Computed values

## Sc3PdCu8 (space group P3m1, #156)
r2SCAN results
theoretical Eg: 0.0 eV

## Hf5GaSn3 (space group P63/mcm, #193)
r2SCAN+rVV10 results
shear modulus: 81 GPa
tensile modulus: 201 GPa

## YZrB4 (space group P6/mmm, #191)
r2SCAN, with independent particles results
optical constant k of the film at 365 nm: 2.20
film n at 365 nm: 2.83

## Sc2Zn3 (space group I4/mmm, #139)
r2SCAN results
shear modulus: 36 GPa
tensile modulus: 95 GPa